a-InGaZnO$_4$, O atom (bonded to 1 In, 2 Ga and 1 Zn; 3.07 Å from the defect) at interstitial H (charge -1; as H on metal; nearest metals Zn at 1.7 Å, In at 1.8 Å, Ga at 2.9 Å, Zn at 3.0 Å and In at 3.2 Å) / DFT (r2SCAN) (remark: not checked against measurements; a learned potential made the glass; usually not the lowest form at this charge; includes a lasting rearrangement of the glass; without the cell's charged background, about 0.2 eV higher per unit of positive charge; with the core hole its sign may differ) / initial-state O 1s binding energy relative to the average for oxygen in the defect-free film 0.69 eV / defect-induced initial-state shift in the O 1s binding energy of the same atom 0.03 eV
rhodium aluminide (RhAl) in Pm$\bar{3}$m, freestanding (110) thin film (t = 2.95 nm), d = 14 ML, current parallel to [1$\bar{1}$0], T = 300 K / PBEsol on rescaled r²SCAN geometries (remark: not checked against measurements) / ballistic conductance per unit width G/W 13.9 G₀/nm / Sharvin conductance per unit area 0.367 ×10¹⁵ S/m² / ballistic G/A as a fraction of the bulk value 0.869 / bulk-normalized conductivity (CRTA, same τ as bulk) 0.758
bare Si(100), with buckled dimers (p(2×2)), SiHCl3 adsorbed, 1.18 nm² cell, gas at 10 Pa / transition-state theory on HSE06-D3(BJ)//r²SCAN+rVV10 (remark: not checked against measurements) / log10 of the equilibrium site occupancy (fraction of sites) by the intact molecule at 250 °C, neglecting reactions -6.7
isolated neutral N–Ir diatomic system, lowest state found, classical two-body scattering using the repulsive portion of V(R), COM collision energy / scalar-relativistic MP2 (remark: not checked against measurements; far from CCSD(T), as second order isn't enough) / transport cross section at 100 eV 2.60 Å² / transport cross section at 300 eV 1.67 Å² / transport cross section at 1000 eV 0.881 Å² / transport cross section at 3000 eV 0.422 Å²
TiN(111) slab capped by a complete O plane in place of the next N plane, with one O–H bond per three capping O atoms, O atom (in C4H8O; bonded to C, and to 3 Ti of the surface) of reacted butanal (turned into C4H9O2 (with OH from the slab, on Ti)), surface concentration Γ = 1.08 nm⁻² / PBEsol ΔSCF on r²SCAN+rVV10 geometries (remark: its lab check passed, but had no case like this; an idealized termination; other products may be lower) / O 1s BE (vs. E$_F$, one-point calibration to experiment) 531.74 eV
initially clean NiSi(010) (Pnma setting, b the shortest axis) after adsorption of 0.9 I/nm², reaction 1/2 I2(g) → I(surface), 1.13 nm² surface cell / RPBE//r²SCAN+rVV10 (remark: not checked against measurements; the starting surface has a lower form) / average reaction energy from zero to this coverage -1.26 eV
electron-induced heterolytic dissociation TiCl$_4$(AsH$_3$) → TiCl$_4$⁻ + AsH$_3$⁺ in the gas phase / r²SCAN-D4//ωB97X-D3(BJ) (remark: not checked against measurements) / thermodynamic energy threshold E$_{thr}$ at 0 K 7.30 eV
a-SiO$_2$ with an OH site density of 4.1 sites/nm², reaction O-H* + Hf(NEtMe)4 → O-Hf(NEtMe)3* + HNEtMe (Hf(NEtMe)4 = tetrakis(ethylmethylamido)hafnium) at a full inhibitor layer of (dimethylamino)trimethylsilane (bound by SiMe3(NMe2) + H* → SiC3H9* + C2H7N; 2.8 per nm²), less one molecule per cell,, 1.45 nm² supercell / rev-vdW-DF2//r²SCAN+rVV10 (remark: not checked against measurements; one patch of a glass that a learned potential made; the slab has a lower form) / ΔE, separated reactants → adsorbed products -1.43 eV / ΔE$_r$ for non-interacting reactants going to non-interacting products -0.83 eV
isolated neutral Mg–Ru diatomic system, spin treatment: unrestricted, state: lowest found / scalar-relativistic MP2 (remark: less sure, as one determinant describes the pair poorly; unlike r2SCAN's) / N$_α$ − N$_β$ at R = 0.6 Å 2
calcium fluoride (CaF$_2$) in Fm$\bar{3}$m, point defect Ni$_{\mathrm{i}}$, using elemental reference phases for the atomic chemical potentials / hybrid DFT (HSE06) (remark: a lower state may be missing; the guest may have taken a host atom's site; a hybrid suits this metal reservoir poorly; not checked against measurements) / E$_f$(q = -1, E$_F$ = E$_{VBM}$) 13.43 eV
electron-attachment-induced cleavage of vapor-phase ICl$_2$ into neutral ICl and the atomic chlorine anion / CCSD(T)//ωB97X-D3(BJ) (remark: not checked against measurements) / thermodynamic energy threshold E$_{thr}$ at 0 K -2.74 eV
hydroxylated monoclinic HfO2(001), with 7.6 bridging OH per nm², reaction O-H* + InMe3 → O-InMe2* + CH4 (first ligand exchange), 1.06 nm² supercell / RPBE//r²SCAN+rVV10 (remark: not checked against measurements) / ΔE$_{ads}$ of the pre-reaction complex (negative when bound) 0.19 eV / final-state energy with the by-product desorbed, referenced to the isolated reactants -1.05 eV / ΔE (separated reactants → adsorbed products, before desorption) -0.85 eV / desorption energy of the gaseous byproduct -0.20 eV